First-principles data

Formula & Symmetry & System & Functional & Remark & Result \\
\hline
NH$_2$/NH-terminated amorphous Si$_3$N$_4$ (4.3 NH$_2$/nm², 4.3 NH/nm²) & - & MoCl5 adsorbed on a full inhibitor layer of pinacolborane (bound by HBpin + H* → BC6H12O2* + H2; 1.7 per nm²), A = 1.16 nm² per cell & HSE06-D3(BJ)//r²SCAN+rVV10 & not checked against measurements; its electronic state is in doubt; one patch of a glass that a learned potential made; the slab has a lower form & molecular ΔE$_{ads}$ (negative for binding) -0.78 eV \\
the reaction MoH2Cp2(g) + 10 NH3(g) → Mo(s) + 10 HCN(g) + 16 H2(g) & - & - & optB88-vdW//rev-vdW-DF2 & this method missed its lab check, putting depositions too far uphill & electronic contribution to the reaction energy 19.19 eV; ΔG at 200 °C with each gas at 1 bar 5.97 eV; ΔG at 300 °C with each gas at 1 bar 3.95 eV; ΔG at 400 °C with each gas at 1 bar 1.89 eV \\
ordered In$_{0.125}$Al$_{0.875}$N & Cm & Cl interstitial, ordered alloy & DD-RSH-CAM & a lower state may be missing; not converged with the cell's size; a charge may not be stable; this method missed its lab check & (+1/0) donor level above the valence band 3.55 eV; (+1/0) donor level below the conduction band 1.68 eV; (0/-1) acceptor level above the valence band 3.72 eV; (0/-1) acceptor level below the conduction band 1.50 eV \\
m-HfO$_2$ & - & Pd-on-Hf substitution, spin state with total moment 0 μB for defect charge -2 and 1 μB for defect charge -3 & HSE06 hybrid DFT & the host also self-traps holes; such values missed their lab check & 0 K emission peak width (FWHM) for capture of a VBM hole by the -3 charge state 0.60 eV \\
gaseous InMe2(nBu) & - & name: butyldimethylindium & ωB97M-V//ωB97X-D3(BJ) & - & weight of C-centered 2p orbitals in the vertical-ionization hole orbital 71 %; weight of In-centered 5p orbitals in the vertical-ionization hole orbital 11 %; weight of H-centered 1s orbitals in the vertical-ionization hole orbital 10 %; RMS radius of the vertically ionized orbital 2.1 Å \\
transformation of HF plus GaCl$_2$(NH$_2$)(H$_2$O) into NH$_3$ plus GaFCl$_2$(H$_2$O) under aqueous conditions & - & undissociated solutes at 1 mol L⁻¹ in pure water, no explicit solvent molecules & PBE0-D3(BJ)/SMD//B3LYP-D4 & checked against only a few measurements; the continuum hydrates HF too weakly & Gibbs free energy of reaction at 25 °C 20.6 kJ mol⁻¹ \\
clean RuAl(110) & - & surface Ru atom (bonded to 6 Al and 4 Ru, and to Cl of the adsorbate; level with the adsorbate-free surface's top heavy atom; one of 3 alike) beside reacted WCl5 (split into Cl3W (on Al and Ru) and 2 × Cl (on Al and Ru)), adsorbate coverage of 1.00 per nm² & r²SCAN ΔSCF on r²SCAN+rVV10 geometries & its lab check passed, but had no case like this; other products may be lower & Ru 3d5/2 chemical shift referenced to the substrate's own Ru 3d5/2 line -0.02 eV; initial-state Ru 3d5/2 chemical shift referenced to the substrate signal 0.08 eV; ΔBE_final(Ru 3d5/2) vs. substrate peak -0.10 eV \\
gaseous silicon dichloride (SiCl2) & - & Si atom (bonded to 2 Cl), gas phase, single molecule & r²SCAN+rVV10 & - & bonded Si–Cl distance 2.08 Å \\